Simulation summary

Formula  Space group  System  measured  Functional  Remark  Result
rhombohedral Al1 As2 B1(11-20) surface  R3m  16.4 Å thick film  -  LAK  doubtful: it includes the strain energy of another functional's geometry  surface energy per unit area 0.56 J/m2
hexagonal As1 Hg1 K2(10-10) surface  P6₃/mmc  4.5 Å thick film  -  PBEsol  doubtful  workfunction 1.35 eV
rhombohedral Co1 Fe1(11-20) surface  R-3m  5.1 Å thick film  -  PBE  -  workfunction 4.17 eV
Hf3 S4 Se2  -  isolated sheet  -  PBE  -  conduction band minimum below the vacuum level 5.03 eV
monoclinic Hf2 S4 Te2 Zr1  C2/m  isolated sheet, 2 layers thick  -  HSE06@PBE  -  theoretical band-gap energy 1.25 eV
IrNiSi2  Pmc21  -  -  PBE  -  bulk modulus B_0 185 GPa
hexagonal Al1 Zr3(0001) surface  P6₃/mmc  7.5 Å thick film  bulk Al1 Zr3 (Pm-3m): band gap = 0 eV (a metal, no gap)  AM05  -  theoretical band-gap energy 0.00 eV
rhombohedral Al3 O6 Y1  R3  neutral H in an interstitial position, 40-atom cell, μ_i = μ_i(pure element)  -  PBE  doubtful: it includes the strain energy of another functional's geometry  defect formation energy 3.69 eV
Bi2InSbTe6  -  neutral Te vacancy (next to 3 Bi, 1 In and 2 Sb) in a sheet, 20-atom cell  -  PBEsol  doubtful  workfunction 4.60 eV
MgAg2GeTe4  C2  -  -  HSE06  -  theoretical band-gap energy 1.03 eV
B2NP  R3m  (11-20) surface, 4.3 Å film  -  vdW-DF  doubtful: it includes the strain energy of another functional's geometry  surface energy per unit area 0.91 J/m2
LaYTa2O8  C2  -  -  PBEsol  -  directionally averaged hole effective mass (harmonic mean) 2.076 mₑ
CuP2  P21/c  neutral Cu interstitial, 24-atom cell  -  r²SCAN  -  maximum displacement of a host atom from its unrelaxed position 0.747 Å
gamma-TiCu(100) surface  -  4.7 Å thick film  -  LDA  -  surface energy per unit area 2.69 J/m2
rhombohedral P1 S3 Sn1  R-3  substitutional Ga on the Sn site, 1 out of 6  -  rev-vdW-DF2  doubtful  net spin magnetization integrated over the cell 0.250 Bohr magnetons; maximum spin magnetic moment on a single atom 0.062 Bohr magnetons
monoclinic Hf1 Mn2 Nb4 P4 Ti1  Pm  -  -  PBEsol  -  mean separation ⟨d⟩ between hafnium and its 6 closest neighbors 2.566 Å; mean separation ⟨d⟩ between titanium and its 6 closest neighbors 2.472 Å